Computed values

We ran HSE06 on r2SCAN geometries on an O atom (neighbours Ga at 1.89 Å (which has 3 O), Zn at 1.99 Å (4 O), In at 2.16 Å (6 O), In at 2.39 Å (5 O); 3.27 Å from the defect) at an O vacancy (charge +1; the missing O was bonded to 1 In, 1 Ga and 1 Zn; nearest metals Ga at 1.7 Å, In at 2.2 Å, Zn at 3.0 Å, Zn at 3.4 Å and Zn at 3.8 Å) in reduced-density amorphous InGaZnO$_4$ (ρ = 5.24 g cm⁻³) (remark: not checked against measurements; a learned potential made the glass; this form is never the stable one in HSE06) and found that its ¹⁷O isotropic hyperfine coupling constant is -28.2 MHz, its smallest-magnitude principal value of the ¹⁷O hyperfine tensor is -17.3 MHz, its principal value of A(¹⁷O) with the second-largest magnitude is -17.7 MHz and its principal ¹⁷O HFCC (largest in magnitude) is -49.5 MHz.